Computed values

PtCoO2 (R-3m), Ge substituting for Co, 1 in 7 | TM | density of states within about 0.4 eV of the Fermi energy: 0.395 states/eV per atom
TiAl8 (I4/mmm) | EAM (force field) | bulk modulus: 100 GPa